First-principles data

## orthorhombic Hf<sub>5</sub>Ge<sub>2</sub>Si<sub>2</sub> (space group Cmce)
r2SCAN results
V<sub>zz</sub> at the Ge nucleus: 6.43 ×10²¹ V/m²
EFG asymmetry (Ge): 0.35
Ge quadrupolar coupling magnitude: 30.5 MHz
position of the highest-frequency peak in the germanium NQR spectrum: 5.03 MHz
V<sub>zz</sub> at the Si nucleus: 2.41 ×10²¹ V/m²
EFG asymmetry (Si): 0.10

## trigonal Rb<sub>2</sub>ScInO<sub>4</sub> (space group P-3m1)
r2SCAN results
in-plane (ab) hole effective mass: 3.0 mₑ
hole effective mass along the c axis: 36 mₑ

## orthorhombic SrAg<sub>5</sub>Al<sub>7</sub> (space group Imm2)
r2SCAN results
V<sub>zz</sub> at the Sr nucleus: -0.84 ×10²¹ V/m²
EFG asymmetry (Sr): 0.10
Sr quadrupolar coupling magnitude: 6.16 MHz
position of the highest-frequency peak in the strontium NQR spectrum: 1.03 MHz

## monoclinic C<sub>8</sub>H<sub>12</sub>O<sub>6</sub>P<sub>2</sub> (space group P2<sub>1</sub>/c)
r²SCAN+rVV10 shifted to the HSE06 gap results
direct absorption onset at α = 1 μm⁻¹: 5.54 eV
computed absorption onset energy minus bandgap: 0.04 eV
direct absorption onset at α = 10 μm⁻¹: 5.54 eV
direct optical absorption coefficient α at λ = 589 nm: 0.00 per μm
ideal solar cell efficiency for a 0.5 μm thick absorber with direct absorption only: 0.0 %

## monoclinic ScHfTe<sub>4</sub> (space group P2/m)
r²SCAN+rVV10 results
mean atoms-in-molecules (AIM) charge on Sc: 1.63 e
mean atoms-in-molecules (AIM) charge on Hf: 1.79 e
mean atoms-in-molecules (AIM) charge on Te: -0.86 e

## Cs2LiTbCl6 (space group Fm-3m)
r²SCAN+rVV10 results
Cs 5p orbital occupancy per atom: 6.0
occupied Cs 5p band center relative to the valence band maximum: -5.73 eV
Tb 5d orbital occupancy per atom: 1.7
Cl 3p orbital occupancy per atom: 5.6
occupied Cl 3p band center relative to the valence band maximum: -1.08 eV

## TiTa2Mo (space group P4/mmm)
r2SCAN results
V<sub>zz</sub> at the Ti nucleus: 0.60 ×10²¹ V/m²
EFG asymmetry (Ti): 0.00
Ti quadrupolar coupling magnitude: 3.60 MHz
position of the highest-frequency peak in the titanium NQR spectrum: 0.772 MHz
V<sub>zz</sub> at the Ta nucleus: 0.78 ×10²¹ V/m²
EFG asymmetry (Ta): 0.00

## monoclinic NaInF<sub>3</sub> (space group C2/m)
HSE06 results
computed band gap: 3.42 eV

## rhombohedral Sr<sub>9</sub>As<sub>4</sub>S<sub>15</sub> (space group R3m)
r²SCAN+rVV10 results
B/G: 1.84
compressional wave velocity: 4.48 km s⁻¹
transverse elastic wave velocity v<sub>t</sub>: 2.51 km s⁻¹
mean sound speed: 2.80 km s⁻¹
Debye characteristic temperature: 282 K
κ<sub>ph</sub>,min: 0.61 W m-1 K-1

## hexagonal Sc<sub>3</sub>PdAl<sub>3</sub>Si<sub>2</sub> (space group P-62m)
r2SCAN results
E<sub>f</sub>: -0.83 eV per atom

## cubic Ce<sub>2</sub>MnO<sub>4</sub> (space group Fd-3m)
r²SCAN+U results
cell volume per atom: 16.7 Å³/atom

## NaBiP4O12 (space group P21/c)
r2SCAN results
average electron effective mass: 1.10 mₑ

## Ag2ZnAl2 (space group C2/c)
r2SCAN results
C46: 5.4 GPa

## monoclinic MnSnSbO<sub>6</sub> (space group C2/c)
r²SCAN+U results
m<sub>e</sub>* (20° from [101]): 0.55 mₑ
m<sub>e</sub>* (10° from [10−1]): 2.4 mₑ
electron m* (∥ b): 3.3 mₑ

## Sc2CoNi (space group P4/mmm)
r2SCAN results
volume dependence of the magnetic moment, ∂ln m/∂ln V: 1.83
bulk modulus under hydrostatic loading: 106 GPa

## tetragonal YSc<sub>4</sub>Ni<sub>5</sub> (space group P4/mmm)
r2SCAN results
ε<sub>2</sub>^inter(0.5 eV): 71
ε<sub>2</sub>^inter(0.75 eV): 23
ε<sub>2</sub>^inter(1 eV): 19
ε<sub>2</sub>^inter(1.25 eV): 13
ε<sub>2</sub>^inter(1.5 eV): 8.6
ε<sub>2</sub>^inter(2 eV): 7.3

## VAl2 (space group I41/amd)
r2SCAN results
mean atoms-in-molecules (AIM) charge on V: 0.00 e
mean atoms-in-molecules (AIM) charge on Al: 0.00 e

## orthorhombic SrGa<sub>2</sub>AlGe (space group Imm2)
r2SCAN results
mean imaginary dielectric constant ε₂ due to interband transitions at wavelengths of 800 to 2500 nm: 25

## IrHCl4 (space group C2/c, monoclinic)
r²SCAN+rVV10 results
cell volume per atom: 22.9 Å³/atom

## tetragonal NiIrPt (space group P4/nmm)
r2SCAN results
mean imaginary dielectric constant ε₂ due to interband transitions at wavelengths of 800 to 2500 nm: 86

## NpRh2Ge2 (space group I4/mmm)
r2SCAN results
spontaneous magnetization: 0.55 T
Fermi-level spin polarization: 13 %

## triclinic BiPd<sub>2</sub>O<sub>4</sub> (space group P-1)
r2SCAN results
Bi 6s orbital occupancy per atom: 1.8
centre of gravity of the occupied Bi 6s states with respect to the Fermi energy: -10.00 eV
Bi 6p orbital occupancy per atom: 1.4
centre of gravity of the occupied Bi 6p states with respect to the Fermi energy: -4.95 eV
Pd 4d orbital occupancy per atom: 8.4
centre of gravity of the occupied Pd 4d states with respect to the Fermi energy: -3.56 eV

## monoclinic Sc<sub>2</sub>Mn<sub>3</sub>Al (space group C2)
r2SCAN results
computed band gap: 0.00 eV

## orthorhombic SrRh<sub>2</sub>Al<sub>5</sub> (space group Immm)
r2SCAN results
E<sub>f</sub>: -0.71 eV per atom